Calculated properties

We ran r2SCAN on r2SCAN+rVV10 geometries on a C atom (in a molecule with no bond to the surface; bonded to 2 H and 2 C; one of 2 alike) of intact adsorbed (1,3-cyclohexadiene)(methylcyclopentadienyl)iridium on OH-terminated α-cristobalite SiO₂(101) bearing 4.9 single Si–OH groups per square nanometer (surface coverage 0.61 nm⁻²) and found that its C Bader charge (ground state) is 0.06 e, its final-state Bader charge of C, including the core-hole charge is -1.07 e, its Bader electron gain ΔN of the adsorbate in response to core ionization (overestimates the transferred charge) is 0.05 and its initial-state C 1s CLS range over like atoms (max − min) is 0.10 eV. When the (Vac(O)–La(Hf)) defect complex in polar orthorhombic HfO₂ (space group Pca2₁, No. 29) (charge 0, spin 1/2, on the O site with 3 Hf at a mean 2.10 Å, about C1 symmetry, nucleus: O with 4 Hf at 2.12 to 2.24 Å, 2.17 Å from the atom with the most spin) is calculated with HSE06 (remark: the electron may be partly the host's own), the ¹⁷O A-tensor eigenvalue of smallest magnitude is -8.86 MHz, the intermediate-magnitude principal value of the ¹⁷O hyperfine tensor is -8.99 MHz, the principal component of A(¹⁷O) with the largest absolute value is -12.4 MHz and the core-polarisation term of the isotropic ¹⁷O HFCC is 0.64 MHz. We ran r²SCAN on As on Al's site in wurtzite AlN (space group P63mc) (net spin 1 μB at charge +1 and 0 μB at charge 0) (remark: one charge is never the lowest (negative U); this method missed its lab check) and found that its (0/+) charge transition level above the VBM is 2.43 eV and its (0/+) charge transition level below the CBM is 2.47 eV. When an O atom (bonded to 2 Si at 1.65 to 1.66 Å with an angle of 145°; 1.7 Å from the defect's centre; 0.1 Å into the Si from the Si/SiO2 interface at the channel's upper face) at a Si dangling bond (backed by two Si and one O) (charge 0; spin moment 1 μB; 0.6 Å into the Si from the Si/SiO2 interface at the channel's upper face) in a stack of HfO₂/SiO₂/Si(001) is calculated with PBEsol ΔSCF on HSE06 geometries (remark: atoms' shifts narrowly missed their lab check; one small model of the interface), the initial-state component of the O 1s CLS vs. the same atom in the defect-free cell is 0.02 eV and the O 1s ΔBE, final-state part (with defect minus without, same atom) is -0.14 eV.